Simulation summary

tetragonal SrPt$_{2}$SbGe (P4/nmm) was studied in HSE06, where its calculated band gap equals 0.0 eV.
tetragonal Pb$_{2}$AuCuS$_{2}$F$_{2}$ (P$\bar{4}$m2) was studied in LAK, where its average volume per atom equals 19 Å³ per atom.
Zr3B2 (P4/mbm) was studied in PBEsol, where its DOS within ~0.2 eV of E$_{F}$ equals 0.981 states/eV per atom.
Within HISS, tetragonal Mg$_{3}$BeN$_{2}$O (P4/mmm) is found to have a C$_{33}$ of 357.8 GPa, a C$_{44}$ of 46.73 GPa, an isotropic Poisson ratio (VRH) of 0.268, a polycrystalline longitudinal sound velocity of 9.155 km s⁻¹, a S-wave velocity of the polycrystalline material of 5.153 km s⁻¹ and an elastic Debye temperature θ$_{D}$ of 789.8 K.
tetragonal U$_{3}$Si (I4/mmm) (initial structure: Fmmm) was studied in r2SCAN, where its formation energy per atom equals -0.3 eV/atom. Measurements on U3Si (I4/mcm) find a formation enthalpy of -22 kcal/mol (298 K).
Ti3Ir2NiIn2Si (Ama2) was studied in PBEsol, where its DOS within ~0.4 eV of E$_{F}$ equals 0.466 states/eV per atom and its energy difference ΔE with respect to the Amm2 ordered configuration equals 28.93 meV per atom.
tetragonal CsMg$_{4}$SbAs$_{2}$ (P4/mmm) was studied in PBEsol, where its C$_{13}$ equals 10.69 GPa, its C$_{33}$ equals 36.64 GPa, its C$_{44}$ equals 9.23 GPa, its isotropic Poisson ratio (VRH) equals 0.241, its polycrystalline longitudinal sound velocity equals 3.587 km s⁻¹ and its S-wave velocity of the polycrystalline material equals 2.094 km s⁻¹.
Within MS2, Sc2Ru4GaTl (P4/mmm) is found to have a calculated band gap of 0.0 eV.
CuGe2SSe2 (Imm2) was studied in MACE-MPA-0 (machine-learned potential), where its lowest ω$_{opt}$(Γ) (< 0 if imaginary) equals -112.7 cm⁻¹.
Within PET-OMAD-S+D3(BJ) (machine-learned potential), orthorhombic Bi$_{2}$S$_{2}$Se (Pnnm) is found to have an isotropic shear modulus μ (Hill approximation) of 15.15 GPa, a VRH Young's modulus of 39.58 GPa, an isotropic Poisson ratio (VRH) of 0.306, a polycrystalline longitudinal sound velocity of 2.832 km s⁻¹, a S-wave velocity of the polycrystalline material of 1.497 km s⁻¹ and an elastic Debye temperature θ$_{D}$ of 164.9 K.
cubic TiIrCoCu (F$\bar{4}$3m) (in the TiIrCoAl lattice) was studied in r2SCAN, where its calculated band gap equals 0.0 eV.
Within LDA, monoclinic VReSe$_{4}$ (Cm) (external pressure of 2 GPa) is found to have a DOS within ~0.2 eV of E$_{F}$ of 0.401 states/eV per atom.